crystal & symmetry & case & measured & method & remark & result \\
\hline
Sn8W8O33 & P1 & - & - & r2SCAN+U & the crystal is unstable & ΔE for O$_2$ release 3.69 eV per molecule \\
Cu$_2$MoO$_4$ & Fddd, no. 70 & - & - & derived from HSE06, and from the study of doping limits (r2SCAN, against HSE06's band edges) & - & Fermi energy range ΔE$_F$ between the two doping limits 1.37 eV \\
Cd$_3$Zn$_7$Al$_4$Se$_{15}$ & P1, no. 1 & - & - & DD-r2SCANH with spin-orbit coupling & - & excess of the smallest direct bandgap over the fundamental bandgap at the DD-r2SCANH level 0.06 eV \\
Ge & C2/m & - & - & r2SCAN+rVV10 & - & ΔH$_f$ 0.0 eV/atom \\
Ba$_2$CdN$_2$ & I4/mmm, no. 139 & neutral vacancy on the nitrogen sublattice (VN) & - & r2SCAN & - & vacancy-induced change in total magnetic moment 0.00 μB \\
BaSrScO$_3$Cl & P-42$_1$m, no. 113 & - & - & HSE06 & - & computed direct gap E$_g$^dir 5.26 eV; computed band gap including spin-orbit coupling 5.26 eV \\
KFeSi3O8 & P3 & - & - & r2SCAN+U & - & rigidity modulus 23 GPa; Young's modulus of elasticity 59 GPa \\
Nb$_2$PtTe$_4$ & C2/m, no. 12 & (1 0 3) facet & - & r2SCAN & - & surface energy σ 0.2 J/m² \\
W & - & - & bulk modulus = 310 GPa (soft) & r2SCAN & - & bulk elastic modulus 322 GPa \\
La$_4$W$_6$O$_{23}$F & P-1, no. 2 & - & - & HSE06 & - & V/N 15 Å3/atom \\
Re$_7$NiSi$_8$ & R3, no. 146 & - & - & r2SCAN & - & V/N 13 Å3/atom \\
Sc$_3$ZrP$_4$ & Pm-3m, no. 221 & - & - & r2SCAN & - & crystal density 3.89 g/cm^3; formation energy ΔE$_{cp}$ relative to the most competing phases -1 meV per atom; E$_{coh}$ 5.59 eV/atom; total DOS at the Fermi energy 0.21 per eV per atom \\
Sr$_2$Pt(OH)$_2$S$_2$ & P2$_1$/c, no. 14 & - & - & r2SCAN & - & crystal density 5.03 g/cm^3; formation energy ΔE$_{cp}$ relative to the most competing phases 62 meV per atom; E$_{coh}$ 4.54 eV/atom \\
ScW$_2$B$_4$ & Immm, no. 71 & (1 1 2) facet & - & r2SCAN & - & surface energy σ 2.6 J/m² \\
CuAlGe$_2$N$_4$ & Pc, no. 7 & - & - & derived from HSE06, and from the study of doping limits (r2SCAN, against HSE06's band edges) & - & Fermi energy range ΔE$_F$ between the two doping limits 0.87 eV \\
η-Ta$_2$N$_3$ & - & (1 0 0) facet & - & RPBE & - & hydrogen adsorption energy calculated with the RPBE functional -0.90 eV \\
CsAsSe2 & P21/c & start: r²SCAN & - & GW (G₀W₀@r2SCAN) & - & computed bandgap 2.9 eV \\
Sr$_{16}$Bi$_7$PdPtSc$_7$O$_{48}$ & P-1, no. 2 & - & - & r2SCAN & - & net spin moment 0.0 μ_B/atom \\
LiTlCa$_2$O$_4$ & I4/mmm, no. 139 & - & - & r2SCAN+rVV10 & - & net spin moment 0.0 μ_B/atom \\
Li$_3$MgBeAl$_7$Sb$_4$Te$_8$ & P1, no. 1 & - & - & r2SCAN+rVV10 & - & ΔH$_f$ -0.6 eV/atom \\
Ga$_8$Ge & Fmmm, no. 69 & (0 1 0) facet & - & r2SCAN & - & surface energy σ 0.4 J/m² \\
half-Heusler HfNiSn & F-43m & - & density = 10.5 g/cm³ (AgAsMg type, powder, X-ray density) & r2SCAN+rVV10 & - & crystal density 10.64 g/cm^3; formation energy ΔE$_{cp}$ relative to the most competing phases -194 meV per atom; E$_{coh}$ 5.72 eV/atom \\
BaLaYSiO$_3$N$_2$ & Fmmm, no. 69 & - & - & r2SCAN & - & V/N 14 Å3/atom \\
KNb$_3$O$_8$ & Pmmn, no. 59 & - & KNb3O8 (Cmcm): optical gap = 3.06 eV (solid-state synthesis, photocatalyst powder) & HSE06 & - & computed bandgap 4.2 eV \\